Relaxed structures from a DFT study of an ordered monolayer of the alcohol C10H5F17O (R-OH → RO* + ½ H2, R = 1H,1H,2H,2H-perfluorodecyl) on bare TiN(100)

They can include metastable forms, forms that only their symmetry keeps from distorting, and reference structures, such as a clean host or a free molecule. Many lattices were held, and may come from another functional. Learned potentials proposed many of the starting structures, and made any amorphous part.

A slab (20 C, 34 F, 8 H, 24 N, 2 O and 24 Ti atoms), relaxed in rev-vdW-DF2 with the first 24 atoms held:
112
Lattice="4.9708 -3.3138 0 4.9708 7.4561 0 0 0 42" pbc="T T F"
N 2.485 -1.657 1
Ti 4.556 -1.243 1
N 0 0 1
Ti 2.071 0.414 1
N 4.142 0.828 1
Ti 6.213 1.243 1
N 1.657 2.485 1
Ti 3.728 2.9 1
N 5.799 3.314 1
Ti 7.87 3.728 1
N 3.314 4.971 1
Ti 5.385 5.385 1
Ti 2.485 -1.657 3.112
N 4.556 -1.243 3.112
Ti 0 0 3.112
N 2.071 0.414 3.112
Ti 4.142 0.828 3.112
N 6.213 1.243 3.112
Ti 1.657 2.485 3.112
N 3.728 2.9 3.112
Ti 5.799 3.314 3.112
N 7.87 3.728 3.112
Ti 3.314 4.971 3.112
N 5.385 5.385 3.112
N 2.486 -1.658 5.239
Ti 4.559 -1.272 5.229
Ti 2.045 0.404 5.228
N 4.138 0.82 5.244
Ti 6.214 1.268 5.221
N 1.663 2.491 5.245
Ti 3.756 2.909 5.226
Ti 7.87 3.727 5.235
N 3.316 4.97 5.241
Ti 5.386 5.385 5.24
N 5.804 3.319 5.271
N 4.967 7.449 5.272
Ti 2.485 -1.653 7.232
Ti 4.154 0.845 7.224
Ti 1.648 2.47 7.227
Ti 3.312 4.966 7.233
N 7.871 3.724 7.331
N 5.383 5.389 7.337
N 4.557 -1.232 7.359
N 2.083 0.417 7.36
N 6.217 1.229 7.351
N 3.719 2.896 7.361
Ti 5.808 3.307 7.588
Ti 9.936 4.138 7.59
O 4.988 -3.204 9.432
O 5.748 3.342 9.413
H 5.649 -1.295 9.907
H 3.969 4.145 10.113
C 5.432 -2.281 10.384
C 4.934 3.734 10.482
H 1.403 0.678 10.843
H 4.183 1.714 10.803
H 3.443 -1.667 11.04
H 5.433 4.533 11.059
C 4.681 2.513 11.38
C 4.392 -2.02 11.478
H 5.647 2.128 11.744
F 8.181 3.358 11.666
H 4.781 -1.23 12.14
F 2.539 3.24 12.13
C 9.056 4.205 12.322
C 3.811 2.872 12.563
F 5.238 6.8 12.563
F 2.863 0.742 12.995
F 4.342 3.957 13.22
F 7.235 5.214 13.441
C 3.636 1.709 13.595
C 8.423 4.583 13.702
F 4.869 1.17 13.838
F 7.318 2.516 14.111
F 4.297 -1.975 14.307
F 6.768 -0.594 14.707
C 8.163 3.412 14.708
C 2.993 2.113 14.966
F 4.383 6.119 14.971
F 1.911 0.023 15.391
F 3.827 3.007 15.573
F 6.297 4.387 15.83
C 2.756 0.927 15.969
C 7.521 3.844 16.079
F 3.959 0.328 16.202
F 6.541 1.715 16.559
F 8.32 4.793 16.653
F 5.892 -1.381 17.113
C 7.349 2.668 17.113
C 2.139 1.368 17.349
F 8.573 2.124 17.361
F 1.093 -0.721 17.84
F 2.96 2.3 17.917
F 5.506 3.668 18.263
C 1.949 0.198 18.38
C 6.724 3.1 18.489
F 3.155 -0.396 18.606
F 5.614 1.043 18.999
F 7.544 4.025 19.074
C 6.523 1.926 19.509
F 5.13 -2.081 19.59
F 7.707 1.281 19.709
C 1.373 0.641 19.769
F 2.226 1.538 20.347
F 5.293 5.999 20.322
C 1.173 -0.522 20.798
F 4.835 3.032 20.83
C 6.001 2.36 20.92
F 2.349 -1.111 21.104
F 6.908 3.134 21.557
F 5.799 1.241 21.656
F 0.645 0.001 21.93

A slab (20 C, 34 F, 8 H, 24 N, 2 O and 24 Ti atoms), relaxed in rev-vdW-DF2 with the first 24 atoms held:
112
Lattice="7.4561 5.7992 0 -4.9708 3.3138 0 0 0 42" pbc="T T F"
N 0 0 1
N -2.485 1.657 1
Ti -0.414 2.071 1
N 1.657 2.485 1
Ti 3.728 2.9 1
Ti -2.9 3.728 1
N -0.828 4.142 1
Ti 1.243 4.557 1
N 3.314 4.971 1
Ti 5.385 5.385 1
N 0.829 6.628 1
Ti 2.9 7.042 1
Ti 0 0 3.112
Ti -2.485 1.657 3.112
N -0.414 2.071 3.112
Ti 1.657 2.485 3.112
N 3.728 2.9 3.112
N -2.9 3.728 3.112
Ti -0.828 4.142 3.112
N 1.243 4.557 3.112
Ti 3.314 4.971 3.112
N 5.385 5.385 3.112
Ti 0.829 6.628 3.112
N 2.9 7.042 3.112
N -2.484 1.658 5.235
Ti -0.407 2.04 5.221
N 1.658 2.485 5.232
Ti 3.724 2.93 5.219
Ti -2.931 3.722 5.215
Ti 1.275 4.562 5.219
Ti 5.387 5.384 5.232
N 0.829 6.625 5.239
Ti 2.901 7.039 5.236
N -0.828 4.143 5.251
N 3.319 4.975 5.271
N 2.483 9.106 5.271
Ti -2.489 1.659 7.226
Ti 1.659 2.485 7.225
Ti -0.832 4.148 7.22
Ti 0.832 6.629 7.234
N -0.42 2.085 7.347
N 5.384 5.384 7.321
N 2.902 7.047 7.347
N -2.889 3.728 7.358
N 1.231 4.554 7.355
N -1.237 6.204 7.369
Ti 0.009 0.009 7.581
Ti 3.316 4.945 7.588
O -0.135 0.116 9.425
O 3.248 5.034 9.434
H 0.236 2.611 9.762
H 5.576 6.983 9.795
H 1.503 5.987 10.013
H 2.983 6.981 10.085
C -0.926 0.887 10.292
C 2.589 5.963 10.262
C -0.133 2.141 10.691
F -2.152 3.429 10.866
F -0.212 4.438 11.227
H 6.256 6.087 11.176
H 0.747 1.856 11.289
C -0.891 3.242 11.41
C 2.752 5.588 11.74
H 2.246 4.638 11.964
H 3.821 5.475 11.987
F 0.856 6.945 12.261
F 2.869 7.866 12.38
C 2.178 6.69 12.604
C -1.043 3.009 12.943
F -1.657 1.794 13.104
F -3.155 3.995 13.414
F -1.385 5.325 13.422
F 0.224 2.927 13.459
C -1.84 4.084 13.763
C 2.222 6.401 14.137
F 1.737 5.138 14.342
F 3.534 6.424 14.53
F 6.665 5.358 14.646
F 0.067 7.171 14.79
C 1.393 7.395 15.026
C -1.721 3.907 15.323
F -2.026 2.611 15.621
F -0.433 4.154 15.695
F 2.541 2.826 15.784
F 1.014 1.223 15.899
C -2.657 4.851 16.166
C 1.645 7.261 16.571
F 2.936 7.616 16.832
F 1.471 5.953 16.92
F 5.838 6.139 17.086
F 4.371 4.483 17.223
C 5.667 4.838 17.458
C -2.437 4.739 17.72
F -1.154 5.09 18.023
F -2.631 3.439 18.087
F 0.283 1.998 18.325
F 1.778 3.633 18.251
C 1.582 2.326 18.581
C 5.919 4.718 19.006
F 2.252 8.334 19.277
F 0.711 6.743 19.386
F 3.703 5.392 19.634
F 5.27 6.962 19.551
C 5.019 5.663 19.878
C 1.791 2.208 20.13
F 3.025 2.623 20.488
F -3.351 4.254 20.558
F 0.876 2.999 20.737
C 5.238 5.545 21.424
F 6.494 5.91 21.762
F 5.014 4.289 21.866
F 4.367 6.381 22.037

A slab (20 C, 34 F, 8 H, 24 N, 2 O and 24 Ti atoms), relaxed in rev-vdW-DF2 with the first 24 atoms held:
112
Lattice="4.9708 -3.3138 0 4.9708 7.4561 0 0 0 42" pbc="T T F"
N 2.485 -1.657 1
Ti 4.556 -1.243 1
N 0 0 1
Ti 2.071 0.414 1
N 4.142 0.828 1
Ti 6.213 1.243 1
N 1.657 2.485 1
Ti 3.728 2.9 1
N 5.799 3.314 1
Ti 7.87 3.728 1
N 3.314 4.971 1
Ti 5.385 5.385 1
Ti 2.485 -1.657 3.112
N 4.556 -1.243 3.112
Ti 0 0 3.112
N 2.071 0.414 3.112
Ti 4.142 0.828 3.112
N 6.213 1.243 3.112
Ti 1.657 2.485 3.112
N 3.728 2.9 3.112
Ti 5.799 3.314 3.112
N 7.87 3.728 3.112
Ti 3.314 4.971 3.112
N 5.385 5.385 3.112
N 2.486 -1.657 5.24
Ti 4.558 -1.267 5.222
Ti 2.048 0.407 5.221
N 4.139 0.823 5.244
Ti 6.213 1.27 5.224
N 1.663 2.494 5.246
Ti 3.758 2.91 5.232
Ti 7.87 3.728 5.242
N 3.315 4.972 5.238
Ti 5.385 5.385 5.24
N 5.805 3.32 5.271
N 4.967 7.452 5.271
Ti 2.487 -1.651 7.235
Ti 6.617 -0.844 7.231
Ti 4.151 0.84 7.227
Ti 8.281 1.653 7.229
N 4.558 -1.229 7.348
N 7.862 3.727 7.345
N 5.385 5.382 7.328
N 2.083 0.42 7.354
N 6.215 1.23 7.355
N 3.722 2.899 7.366
Ti 0.009 0.008 7.575
Ti 5.802 3.311 7.591
O 5.724 3.268 9.45
O 9.895 4.079 9.393
H 3.798 3.429 10.192
H 4.531 1.807 10.312
C 4.751 2.893 10.39
H 8.141 3.572 10.356
H 4.484 5.675 10.431
C 9.238 3.448 10.457
F 5.14 -1.191 11.158
F 3.069 -1.748 11.724
C 5.251 3.209 11.81
C 9.73 3.994 11.795
H 5.756 4.189 11.815
H 0.885 -0.239 11.86
C 4.411 -2.004 12.005
H 5.981 2.452 12.137
F 3.257 4.322 12.505
H 9.294 3.402 12.613
F 3.342 2.119 12.727
C 4.111 3.26 12.804
C 4.692 -1.474 13.449
F 4.824 -0.116 13.417
F 0.918 1.305 13.851
C 4.585 3.457 14.283
F 8.076 4.378 14.292
F 2.569 -0.932 14.383
F 5.044 4.748 14.386
C 3.595 -1.816 14.52
F 5.637 2.613 14.513
F 7.323 0.518 15.059
F 3.281 1.837 15.411
C 3.508 3.183 15.391
C 4.162 -1.783 15.985
F 4.943 -2.891 16.135
F 4.93 -0.661 16.131
C 3.925 3.639 16.833
F 4.125 4.99 16.82
F 2.283 -0.693 16.976
F 7.304 4.541 16.98
C 3.086 -1.783 17.12
F 5.096 3.009 17.148
F 6.795 0.863 17.83
F 2.435 2.043 17.855
C 2.882 3.326 17.971
C 3.69 -1.734 18.573
F 4.703 -2.639 18.69
F 4.193 -0.478 18.773
C 3.489 3.496 19.411
F 4.194 4.665 19.458
F 6.537 6.231 19.542
F 4.339 2.453 19.645
F 7.231 4.116 19.61
C 7.623 5.421 19.704
F 6.573 -0.866 20.438
F 6.681 1.357 20.485
C 2.438 3.522 20.566
C 3.178 -1.822 21.161
F 4.268 -2.586 21.399
F 3.489 -0.528 21.387
C 3.049 3.466 22.007
F 7.17 5.27 22.023
F 3.964 4.447 22.179
F 3.631 2.274 22.251
F 7.019 0.333 22.9

A slab (20 C, 34 F, 8 H, 28 N, 2 O and 28 Ti atoms), relaxed in rev-vdW-DF2 with the first 28 atoms held:
120
Lattice="-5.7992 7.4561 0 -5.7992 -3.3138 0 0 0 42" pbc="T T F"
Ti -6.214 -1.243 1
N -4.142 -0.829 1
Ti -2.071 -0.414 1
N 0 0 1
N -6.628 0.828 1
Ti -4.557 1.243 1
N -2.485 1.657 1
N -9.113 2.485 1
Ti -7.042 2.9 1
N -4.971 3.314 1
Ti -2.9 3.728 1
Ti -9.527 4.556 1
N -7.456 4.971 1
Ti -5.385 5.385 1
N -6.214 -1.243 3.112
Ti -4.142 -0.829 3.112
N -2.071 -0.414 3.112
Ti 0 0 3.112
Ti -6.628 0.828 3.112
N -4.557 1.243 3.112
Ti -2.485 1.657 3.112
Ti -9.113 2.485 3.112
N -7.042 2.9 3.112
Ti -4.971 3.314 3.112
N -2.9 3.728 3.112
N -9.527 4.557 3.112
Ti -7.456 4.971 3.112
N -5.385 5.385 3.112
N -5.794 -3.308 5.245
Ti -6.209 -1.223 5.231
N -4.141 -0.829 5.247
Ti -2.071 -0.433 5.225
Ti -8.661 0.42 5.22
Ti -4.584 1.233 5.23
N -2.488 1.651 5.247
N -9.124 2.483 5.235
Ti -7.044 2.899 5.22
N -4.961 3.315 5.241
Ti -9.498 4.565 5.225
Ti -5.42 5.378 5.222
N -6.626 0.831 5.278
N -7.457 4.967 5.271
Ti -2.478 1.667 7.239
Ti -9.108 2.485 7.226
Ti -4.982 3.314 7.227
Ti -5.801 7.449 7.231
Ti -4.135 -0.823 7.267
N -2.063 -0.402 7.342
N -7.044 2.905 7.313
N -2.915 3.72 7.334
N -6.21 -1.253 7.377
N -4.549 1.249 7.371
N -9.538 4.549 7.357
N -5.371 5.385 7.36
Ti -6.621 0.823 7.541
Ti -7.465 4.965 7.536
O -6.863 0.98 9.41
O -7.445 5.036 9.407
H -8.425 2.349 9.476
F -3.819 -0.598 9.826
H -6.368 6.785 9.783
H -8.81 0.672 10.014
C -8.021 1.452 10.019
F -2.44 1.086 10.303
C -6.84 5.914 10.304
C -3.045 -0.037 10.849
H -6.024 5.401 10.844
F -4.728 1.569 11.347
C -2.02 -1.015 11.361
F -9.696 3.328 11.411
C -7.761 1.917 11.46
H -7.069 2.773 11.465
H -8.354 5.597 11.822
C -4.127 0.464 11.878
F -5.057 -0.536 11.999
H -7.317 1.095 12.043
C -9.061 2.31 12.116
F -4.128 4.543 12.125
H -1.443 -0.506 12.151
F -2.622 1.742 13.227
C -3.634 0.824 13.324
C -8.925 2.816 13.58
F -8.025 3.854 13.582
F -5.18 2.594 13.749
F -10.582 4.536 13.718
F -3.14 -0.313 13.903
F -5.459 5.754 14.001
F -5.808 0.52 14.247
C -4.762 1.402 14.261
F -8.412 1.798 14.339
C -10.246 3.323 14.257
F -0.877 -0.157 15.842
C -4.35 1.64 15.763
F -3.395 2.616 15.798
C -10.129 3.487 15.809
F -6.14 3.185 16.128
F -8.951 4.11 16.102
F -5.251 -1.813 16.227
F -3.83 0.491 16.277
C -5.497 -3.137 16.446
F -4.33 5.558 16.373
F -6.472 1.067 16.717
C -5.555 2.081 16.678
F -1.637 1.533 17.934
C -11.448 4.08 17.99
C -5.175 2.425 18.16
F -4.436 3.57 18.181
F -6.327 6.224 18.181
F -7.283 3.522 18.569
F -10.21 3.965 18.553
C -6.41 -2.219 18.721
F -4.433 1.415 18.7
F -5.541 -1.191 18.929
C -6.412 2.638 19.101
F -7.055 1.473 19.331
F -2.247 -0.161 19.961
C -1.216 0.697 20.106
F -5.97 3.124 20.284
F -1.668 1.813 20.72
F -0.268 0.124 20.883

A slab (20 C, 34 F, 8 H, 28 N, 2 O and 28 Ti atoms), relaxed in rev-vdW-DF2 with the first 28 atoms held:
120
Lattice="-5.7992 7.4561 0 -5.7992 -3.3138 0 0 0 42" pbc="T T F"
Ti -6.214 -1.243 1
N -4.142 -0.829 1
Ti -2.071 -0.414 1
N 0 0 1
N -6.628 0.828 1
Ti -4.557 1.243 1
N -2.485 1.657 1
N -9.113 2.485 1
Ti -7.042 2.9 1
N -4.971 3.314 1
Ti -2.9 3.728 1
Ti -9.527 4.556 1
N -7.456 4.971 1
Ti -5.385 5.385 1
N -6.214 -1.243 3.112
Ti -4.142 -0.829 3.112
N -2.071 -0.414 3.112
Ti 0 0 3.112
Ti -6.628 0.828 3.112
N -4.557 1.243 3.112
Ti -2.485 1.657 3.112
Ti -9.113 2.485 3.112
N -7.042 2.9 3.112
Ti -4.971 3.314 3.112
N -2.9 3.728 3.112
N -9.527 4.557 3.112
Ti -7.456 4.971 3.112
N -5.385 5.385 3.112
Ti -6.212 -1.241 5.234
Ti -2.037 -0.401 5.22
Ti -8.664 0.415 5.228
Ti -4.589 1.227 5.228
N -2.494 1.654 5.246
N -9.113 2.485 5.233
Ti -7.042 2.877 5.216
N -4.964 3.317 5.243
Ti -9.558 4.558 5.225
N -7.461 4.966 5.237
Ti -5.386 5.406 5.219
N -5.797 -3.308 5.275
N -4.132 -0.825 5.252
N -6.625 0.823 5.279
Ti -2.476 1.652 7.245
Ti -9.117 2.488 7.228
Ti -4.977 3.299 7.225
Ti -7.45 4.98 7.219
Ti -4.148 -0.826 7.259
N -2.077 -0.419 7.326
N -7.044 2.918 7.341
N -2.918 3.722 7.346
N -5.379 5.366 7.346
N -6.212 -1.241 7.357
N -4.552 1.244 7.377
N -9.514 4.561 7.363
Ti -11.587 4.144 7.538
Ti -6.632 0.834 7.555
O -6.852 0.985 9.424
O -5.906 7.288 9.397
H -8.417 2.346 9.553
H -7.113 5.593 9.569
F -3.468 -0.784 9.992
H -8.77 0.681 10.128
C -7.98 1.459 10.088
C -6.451 6.271 10.17
F -2.565 1.231 10.267
H -5.657 5.625 10.588
C -2.772 0.017 10.903
C -1.482 -0.639 11.333
F -4.859 0.95 11.531
C -7.636 1.922 11.515
H -6.825 2.668 11.487
F -9.265 3.66 11.487
H -0.886 0.105 11.887
C -3.809 0.246 12.047
H -7.534 5.994 12.021
H -7.294 1.066 12.113
C -8.838 2.541 12.185
F -4.101 4.957 12.19
F -4.256 -0.989 12.439
F -2.586 2.096 12.95
C -3.306 0.994 13.327
F -7.761 4.071 13.642
F -5.025 2.589 13.687
C -8.604 2.988 13.663
F -10.721 4.136 13.721
F -2.476 0.163 14.027
F -5.451 0.485 14.271
C -4.496 1.464 14.251
F -7.974 1.971 14.332
C -9.908 3.326 14.47
F -4.752 5.459 14.693
C -4.098 1.778 15.736
F -3.067 2.675 15.714
F -8.992 5.19 15.664
C -9.685 4.031 15.851
F -5.75 -1.939 16.027
F -5.822 3.436 15.996
F -3.675 0.623 16.327
F -6.126 6.691 16.467
C -5.278 2.348 16.61
F -8.945 3.193 16.639
C -11.026 4.393 16.602
F -6.233 1.376 16.708
F -3.952 3.792 17.98
C -5.02 -2.793 18.133
C -4.87 2.785 18.058
F -3.928 -1.99 18.3
F -1.603 0.631 18.373
F -6.657 4.375 18.368
F -6.259 -0.784 18.486
F -4.315 1.726 18.716
C -6.249 -2.105 18.819
F -10.59 3.47 18.758
C -6.057 3.308 18.938
F -6.978 2.341 19.137
F -5.558 3.682 20.137
C -6.252 -2.199 20.379
F -0.712 -0.143 20.792
F -5.059 -1.805 20.88
F -7.217 -1.383 20.86

A slab (20 C, 34 F, 8 H, 28 N, 2 O and 28 Ti atoms), relaxed in rev-vdW-DF2 with the first 28 atoms held:
120
Lattice="-5.7992 7.4561 0 -5.7992 -3.3138 0 0 0 42" pbc="T T F"
Ti -6.214 -1.243 1
N -4.142 -0.829 1
Ti -2.071 -0.414 1
N 0 0 1
N -6.628 0.828 1
Ti -4.557 1.243 1
N -2.485 1.657 1
N -9.113 2.485 1
Ti -7.042 2.9 1
N -4.971 3.314 1
Ti -2.9 3.728 1
Ti -9.527 4.556 1
N -7.456 4.971 1
Ti -5.385 5.385 1
N -6.214 -1.243 3.112
Ti -4.142 -0.829 3.112
N -2.071 -0.414 3.112
Ti 0 0 3.112
Ti -6.628 0.828 3.112
N -4.557 1.243 3.112
Ti -2.485 1.657 3.112
Ti -9.113 2.485 3.112
N -7.042 2.9 3.112
Ti -4.971 3.314 3.112
N -2.9 3.728 3.112
N -9.527 4.557 3.112
Ti -7.456 4.971 3.112
N -5.385 5.385 3.112
N -5.793 -3.309 5.242
Ti -6.214 -1.221 5.223
N -4.143 -0.829 5.243
Ti -2.071 -0.434 5.222
Ti -8.662 0.424 5.219
Ti -4.589 1.237 5.221
N -2.491 1.652 5.246
N -9.127 2.481 5.243
Ti -7.044 2.894 5.23
N -4.962 3.316 5.243
Ti -9.493 4.562 5.22
Ti -5.428 5.374 5.225
N -6.628 0.83 5.276
N -7.458 4.965 5.275
Ti -4.137 -0.826 7.246
Ti -2.482 1.673 7.23
Ti -9.106 2.484 7.228
Ti -4.986 3.312 7.227
Ti -5.803 7.449 7.222
N -2.071 -0.399 7.343
N -4.54 1.248 7.348
N -7.044 2.894 7.331
N -6.211 -1.254 7.374
N -2.916 3.724 7.357
N -9.541 4.549 7.354
N -5.379 5.386 7.375
Ti -6.614 0.81 7.579
Ti -7.469 4.977 7.572
O -6.634 0.897 9.42
O -7.481 4.994 9.417
H -0.957 0.084 9.872
H -7.642 2.639 9.921
F -3.52 -0.347 10.205
H -5.663 5.322 10.33
C -7.096 1.797 10.392
C -6.748 5.456 10.514
C -1.179 -0.507 10.781
H -2.986 3.819 10.816
H -6.234 2.233 10.935
C -2.578 -0.095 11.187
C -8.008 1.052 11.376
F -2.583 1.286 11.365
H -7.003 4.861 11.412
H -0.493 -0.164 11.573
F -9.583 2.81 11.594
H -7.431 0.318 11.955
F -3.706 -1.946 12.191
C -8.7 2.013 12.31
C -3.105 -0.758 12.509
F -5.028 0.657 12.488
F -7.792 2.869 12.909
F -4.649 3.818 12.869
F -2.034 -1.017 13.323
C -4.109 0.105 13.338
C -3.692 4.618 13.451
F -5.965 -1.305 13.811
F -5.164 6.452 13.818
F -3.409 1.109 13.938
F -8.605 0.505 14.119
C -4.895 -0.721 14.43
C -4.398 5.545 14.494
F -4.091 -1.703 14.93
F -6.439 4.344 14.868
F -6.023 1.253 15.126
F -9.238 2.903 15.197
C -5.322 4.787 15.519
C -5.38 0.159 15.636
F -7.349 -1.18 15.997
F -4.641 3.715 16.017
F -6.252 6.865 16.217
F -4.275 0.566 16.327
C -6.327 -0.567 16.659
C -5.788 5.683 16.718
F -8.125 5.237 16.955
F -7.865 1.194 17.112
F -5.587 -1.512 17.31
F -4.714 5.925 17.527
C -6.931 5.044 17.587
C -6.957 0.387 17.729
F -6.712 3.704 17.708
F -5.978 1.156 18.29
F -2.784 2.067 18.442
C -7.697 -0.338 18.904
F -1.052 -0.45 18.961
C -7.019 5.651 19.028
F -3.563 -1.312 19.235
F -8.368 0.593 19.622
F -6.815 -0.954 19.721
F -8.725 4.077 19.653
F -6.025 5.115 19.791
C -8.379 5.381 19.755
F -8.242 5.692 21.065

A slab (10 C, 17 F, 4 H, 16 N, 1 O and 16 Ti atoms), relaxed in rev-vdW-DF2 with the first 16 atoms held:
64
Lattice="5.7992 3.3138 0 -4.9708 3.3138 0 0 0 42" pbc="T T F"
N 0 0 1
N -2.485 1.657 1
Ti -0.414 2.071 1
N 1.657 2.485 1
Ti 3.728 2.9 1
Ti -2.9 3.728 1
N -0.828 4.142 1
Ti 1.243 4.556 1
Ti 0 0 3.112
Ti -2.485 1.657 3.112
N -0.414 2.071 3.112
Ti 1.657 2.485 3.112
N 3.728 2.9 3.112
N -2.9 3.728 3.112
Ti -0.828 4.142 3.112
N 1.243 4.557 3.112
N -2.484 1.657 5.239
Ti -0.411 2.042 5.23
N 1.662 2.495 5.246
Ti 3.751 2.907 5.225
Ti -2.918 3.722 5.225
N -0.831 4.134 5.248
Ti 1.242 4.586 5.223
N -4.969 3.314 5.273
Ti -2.486 1.66 7.238
Ti 1.647 2.473 7.231
Ti -0.819 4.158 7.238
N -0.413 2.087 7.364
N 3.715 2.899 7.351
N -2.886 3.731 7.361
N 1.248 4.543 7.363
Ti 0.834 6.623 7.548
O 5.693 3.341 9.406
H 3.837 4.165 9.869
C -0.934 0.72 10.291
H -0.532 1.737 10.476
F -1.119 4.624 10.641
F 2.462 2.734 11.615
C 4.777 3.307 11.637
C 3.741 2.206 11.693
H 0.794 6.191 11.865
H 4.524 4.019 12.434
F -2.594 2.943 12.454
F 0.006 3.897 12.891
C -1.095 4.702 13.024
C -2.299 3.814 13.473
F 1.592 1.303 13.692
F -0.858 5.6 14.037
F 2.161 4.611 14.375
F -1.022 2.084 14.513
C -2.018 2.98 14.784
C -3.246 2.18 15.341
F -4.265 3.051 15.593
F -1.595 3.833 15.761
F 1.281 2.933 16.226
F 3.899 3.861 16.477
C 2.84 4.699 16.671
C 1.631 3.842 17.183
F 0.573 4.666 17.429
F -2.64 2.284 17.649
F 2.891 2.136 18.329
C 1.897 3.033 18.498
F 0.763 2.365 18.815
F 2.213 3.857 19.521

A slab (10 C, 17 F, 4 H, 16 N, 1 O and 16 Ti atoms), relaxed in rev-vdW-DF2 with the first 16 atoms held:
64
Lattice="4.9708 -3.3138 0 3.3138 4.9708 0 0 0 42" pbc="T T F"
N 2.485 -1.657 1
Ti 4.556 -1.243 1
N 0 0 1
Ti 2.071 0.414 1
N 4.142 0.828 1
Ti 6.213 1.243 1
N 1.657 2.485 1
Ti 3.728 2.9 1
Ti 2.485 -1.657 3.112
N 4.556 -1.243 3.112
Ti 0 0 3.112
N 2.071 0.414 3.112
Ti 4.142 0.828 3.112
N 6.213 1.243 3.112
Ti 1.657 2.485 3.112
N 3.728 2.9 3.112
Ti 4.535 -1.248 5.238
N 0 0 5.232
Ti 2.075 0.392 5.231
N 4.144 0.829 5.241
Ti 6.21 1.264 5.237
Ti 3.753 2.905 5.247
N 2.487 -1.657 5.279
N 1.658 2.486 5.258
Ti 4.148 0.828 7.245
Ti 8.281 1.657 7.234
Ti 1.654 2.479 7.244
N 2.07 0.43 7.349
N 4.566 -1.241 7.379
N 6.216 1.23 7.374
N 3.718 2.896 7.383
Ti 2.488 -1.645 7.589
O 2.406 -1.599 9.445
H 3.325 4.737 9.711
H 4.051 2.364 10.14
F 1.302 1.72 10.258
C 4.732 3.197 10.419
C 3.843 4.426 10.637
C 1.225 0.696 11.203
H 3.037 4.127 11.324
H 5.2 2.923 11.381
F 2.516 0.442 11.6
F 4.096 -1.979 12.083
F 5.556 0.279 12.088
C 5.416 -2.067 12.439
C 5.836 -0.679 13.023
F 2.216 2.629 13.248
F 0.568 0.301 13.426
F 4.959 2.04 13.928
F 3.763 -0.467 14.203
C 5.109 -0.307 14.375
C 5.37 1.158 14.885
F 6.714 1.302 15.076
F 5.54 -1.173 15.338
F 4.539 3.882 15.794
F 3.287 1.411 16.032
C 4.634 1.527 16.227
C 4.922 2.981 16.742
F 2.947 -1.851 16.977
F 5.017 0.652 17.201
F 2.844 3.301 17.923
C 4.184 3.374 18.067
F 1.202 -0.319 18.367
F 4.561 2.579 19.092

A slab (10 C, 17 F, 4 H, 16 N, 1 O and 16 Ti atoms), relaxed in rev-vdW-DF2 with the first 16 atoms held:
64
Lattice="4.9708 -3.3138 0 3.3138 4.9708 0 0 0 42" pbc="T T F"
N 2.485 -1.657 1
Ti 4.556 -1.243 1
N 0 0 1
Ti 2.071 0.414 1
N 4.142 0.828 1
Ti 6.213 1.243 1
N 1.657 2.485 1
Ti 3.728 2.9 1
Ti 2.485 -1.657 3.112
N 4.556 -1.243 3.112
Ti 0 0 3.112
N 2.071 0.414 3.112
Ti 4.142 0.828 3.112
N 6.213 1.243 3.112
Ti 1.657 2.485 3.112
N 3.728 2.9 3.112
N 2.486 -1.658 5.239
Ti 4.56 -1.262 5.24
Ti 2.053 0.409 5.238
Ti 6.233 1.246 5.245
N 1.657 2.485 5.235
Ti 3.725 2.918 5.237
N 0.001 -0.001 5.276
N 4.143 0.828 5.257
Ti 2.487 -1.657 7.248
Ti 1.656 2.483 7.238
Ti 4.133 0.832 7.254
N 4.556 -1.23 7.365
N 2.08 0.413 7.376
N 6.201 1.239 7.362
N 3.732 2.888 7.369
Ti 0.014 -0.009 7.559
O 8.173 1.715 9.43
H 3.206 -2.013 9.652
H 6.096 0.326 9.774
F 3.869 0.956 10.065
C 7.113 2.185 10.204
C 6.199 1.019 10.624
C 4.785 1.432 11.018
H 4.186 -2.284 11.105
F 4.609 2.798 11.063
H 6.676 0.462 11.442
F 2.024 1.132 12.021
F 4.413 -0.492 12.335
C 4.372 0.878 12.41
C 2.977 1.272 12.989
F 5.33 1.3 13.297
F 3.018 2.584 13.374
F 2.033 -0.781 13.75
C 2.563 0.384 14.227
F 5.601 -1.559 14.421
F 3.667 0.102 14.971
C 1.526 1.064 15.179
F 7.971 1.225 15.336
F 2.197 1.937 15.987
C 0.724 0.054 16.077
F 1.536 -0.983 16.438
F 4.597 -1.389 17.091
F 6.193 1.471 17.334
C 5.121 -2.616 17.384
C 7.313 1.522 18.086
F 1.166 0.85 18.281
F 2.771 3.577 18.33
F 7.011 2.116 19.263
